- the reaction Ru(CH2CHCHCH2)(PhEt)* + O* → Ru(CH2CHCHCH)(PhEt)* + OH* on Ru(0001) precovered with 5.0 O per nm², 1.59 nm² cell, PhEt: ethylbenzene: RPBE//rev-vdW-DF2 (remark: a pose with a barely broken bond is lower; an adsorbed state may be short-lived) activation barrier from the separately adsorbed reactants 1.34 eV
- step from cyclo[C(CH3)CH(O)CHCHCH]* and O* (initial state) to cyclo[C(CH3)CH(O)CHCCH]* and OH* (final state) on the Ir(100) facet: RPBE//rev-vdW-DF2 (remark: the barrier may be too low, as DFT didn't follow the whole path) activation barrier from the separately adsorbed reactants 1.20 eV
- surface step Rh(CH2CHCH2)2* + O* → Rh(CH2CHCH2)* + CH2CH(CH2)O* on the (100) face of rhodium: rev-vdW-DF2 (remark: this method missed its lab check; only an estimate, as no saddle converged) activation barrier from the separately adsorbed reactants 1.17 eV
- the reaction Al(C2H5)2* + CuCl* → Al(C2H5)2Cl* + Cu* on Al/Cu-terminated θ-CuAl2(101): rev-vdW-DF2 (remark: this method missed its lab check; the saddle is only one stage's, and another may be higher; DFT didn't follow the whole path) activation barrier from the separately adsorbed reactants 0.00 eV
- the reaction MoO2(acac)2* + O* → MoO2(acac)* + CH3C(O)2CHC(CH3)O* on Mo(321), acac: acetylacetonate: RPBE//rev-vdW-DF2 (remark: a lower path, on which other bonds change too, may exist; the barrier may be far too high, as the path may not begin at the reactant's lowest pose; only an estimate, as no saddle converged) activation barrier from the separately adsorbed reactants 2.31 eV
- Ru(CH3)Cl(CO)3* + H* -> RuCl(CO)3* + CH4* on Al/Ru-terminated RuAl (110): rev-vdW-DF2 (remark: this method missed its lab check; a much lower path may exist) activation barrier from the separately adsorbed reactants 1.76 eV
- the reaction TaF5* + H* → TaF4* + HF* on Al-terminated Al3Ta(110) precovered with 17.2 H per nm², 1.4 nm² cell: optB88-vdW//rev-vdW-DF2 (remark: the same calculation in rev-vdW-DF2 missed its lab check on clean surfaces' barriers; the surface itself rearranges; the barrier may be too high, as the path starts above the reactants' lowest state; the layer rearranges into a higher form than its reference, and a lower one may exist; the search may have missed a lower arrangement of the layer; may include a further rebuilding of the surface; only an estimate, as no saddle converged) activation barrier from the separately adsorbed reactants 4.22 eV
- MoF5* + Si* → MoF4* + SiF* on tetragonal MoSi2(110) with mixed Mo/Si termination: RPBE//rev-vdW-DF2 (remark: a much lower path may exist) activation barrier from the separately adsorbed reactants 1.31 eV